Simulation summary

the Cu(111)/M′-fergusonite-structured YTaO4(010) interface was studied in r²SCAN+rVV10, where its metal–substrate distance equals 2.17 Å.
TiSe2(0001) covered by TiN(100) was studied in r²SCAN+rVV10, where its work of separation equals 1.24 J m-2, its shortest interatomic distance across the interface equals 2.70 Å and its contact potential difference Φ(TiN) − Φ(TiSe2) equals -2.65 eV.
Pm-3m PrB6(111) on P63/mmc InGaO3(0001) was studied in r²SCAN+rVV10, where its shortest interatomic distance across the interface equals 1.47 Å and its dipole-induced potential shift at the interface equals -0.20 eV.
Experiment gives the interface of Ge with CuBr a valence band offset of 0.7 eV (Ge's edge is the higher, photoemission) and a conduction band offset of 1.6 eV (CuBr's edge is the higher, photoemission). Ge(110)/CuBr(110) was studied in r²SCAN+rVV10 (remark: not checked against measurements), where its barrier height for holes going from Ge to CuBr equals 0.37 eV and its barrier height for electrons going from CuBr to Ge equals -0.13 eV.
Fd-3m TiW(110) [bcc (110)] on F-43m BP(110) was studied in r²SCAN+rVV10 (remark: this method failed a lab check: work of separation), where its work of separation equals 4.55 J m-2.
the LaH2(110)/ZnSiAs2(110) interface was studied in r²SCAN+rVV10 with HSE06 band edges (remark: this method failed a lab check: a barrier's change between two metals on one substrate), where its electron injection barrier equals 0.49 eV and its hole injection barrier equals 1.20 eV.
I41/a CaMoO4(001) on Fd-3m C(100) was studied in r²SCAN+rVV10, where its work of separation equals 1.43 J m-2, its shortest interatomic distance across the interface equals 1.42 Å and its dipole-induced potential shift at the interface equals -1.55 eV.
Within r²SCAN+rVV10, CdGeAs2(100) covered by ZnO(10-10) is found to have a work of separation of 1.04 J m-2, a shortest interatomic distance across the interface of 1.78 Å and a dipole-induced potential shift at the interface of 0.40 eV.